Calculations on C4 Ta2 W1 Zr1 (C2/m, monoclinic) with SevenNet-l3i5 (machine-learned potential) yield a wavenumber of the lowest-lying optical phonon at the Brillouin zone centre (negative if imaginary) of 58.03 cm^-1.

With MACE-MPA-0 (machine-learned potential), we obtain for cubic antiperovskite Ba3SnO (uniaxial strain ∥ [001]: +3%) a wavenumber of the lowest-lying optical phonon at the Brillouin zone centre (negative if imaginary) of 39.01 cm^-1.

Calculations on Cu1 Ga2 Hf1 (Cmcm, orthorhombic) with PET-MAD-S 1.6 (machine-learned potential) yield a wavenumber of the lowest-lying optical phonon at the Brillouin zone centre (negative if imaginary) of 79.27 cm^-1.

With MACE-MPA-0 (machine-learned potential), we obtain for Cd1 N1 Zr2 (Cmcm, orthorhombic) a wavenumber of the lowest-lying optical phonon at the Brillouin zone centre (negative if imaginary) of 62.80 cm^-1.

With MACE-MPA-0 (machine-learned potential), we obtain for Ag1 Ni1 Pd4 Sn2 (Amm2, orthorhombic) a wavenumber of the lowest-lying optical phonon at the Brillouin zone centre (negative if imaginary) of 34.37 cm^-1.

Calculations on Au1 O2 Pt1 (P2/m, monoclinic) with SevenNet-l3i5 (machine-learned potential) yield a wavenumber of the lowest-lying optical phonon at the Brillouin zone centre (negative if imaginary) of 24.79 cm^-1.

With PET-OMAD-S+D3(BJ) (machine-learned potential), we obtain for CO2 (R-3c) (at 1 GPa) a wavenumber of the lowest-lying optical phonon at the Brillouin zone centre (negative if imaginary) of 25.14 cm^-1.

Calculations on Cd1 Ge2 Pd1 Pt1 (I-4m2, tetragonal) with DFT (PBEsol) yield a wavenumber of the lowest-lying optical phonon at the Brillouin zone centre (negative if imaginary) of -33.39 cm^-1.

With PET-OMat-S (machine-learned potential), we obtain for Pb1 S2 (P4/nmm, tetragonal) a wavenumber of the lowest-lying optical phonon at the Brillouin zone centre (negative if imaginary) of 22.14 cm^-1.

Calculations on Bi4As3Se (Pm) with DFT (PBEsol) yield a wavenumber of the lowest-lying optical phonon at the Brillouin zone centre (negative if imaginary) of 32.54 cm^-1.

Calculations on Ir3 Ru3 Ti2 (P-3m1, trigonal) with DFT (PBEsol) yield a wavenumber of the lowest-lying optical phonon at the Brillouin zone centre (negative if imaginary) of 82.06 cm^-1.

With MACE-MPA-0 (machine-learned potential), we obtain for Cu2 O3 Zn1 (Cmmm, orthorhombic) a wavenumber of the lowest-lying optical phonon at the Brillouin zone centre (negative if imaginary) of -248.8 cm^-1.